{"compound": "ordered Sc0.25Ga0.75N", "space_group": "No. 8", "method": "DFT (r2SCAN)", "field gradient Vzz (Sc) [×10²¹ V/m²]": 1.51, "field gradient's asymmetry (Sc)": 0.98, "quadrupole coupling size (Sc) [MHz]": 8.03, "highest NQR line (Sc) [MHz]": 1.54}
{"compound": "Y2InSn", "space_group": "No. 123", "method": "DFT (r2SCAN)", "energy of formation [eV per atom]": -0.66}
{"compound": "TiTa3B8", "space_group": "No. 191", "method": "DFT (r2SCAN)", "calculated band gap with spin-orbit coupling [eV]": 0.00}
{"compound": "Mg14CrAl", "space_group": "No. 38", "method": "DFT (r2SCAN)", "energy of formation [eV per atom]": 0.04}